Calculated properties

Q: What does MACE-MPA-0 (machine-learned potential) give for Be in P6$_{3}$/mmc, #194 ((10$\bar{1}$0) in-plane biaxial strain of -1.5%)?
A: The strain-induced change in total energy is 4.351 meV/atom and the avg. in-plane stress (+ = tension) is -6.215 GPa.

Q: What does PET-OMAD-S (machine-learned potential) give for Co2ScSi2 in I4/mmm (remark: without LO-TO splitting)?
A: The highest-frequency Γ mode without LO–TO splitting is 493 cm^-1.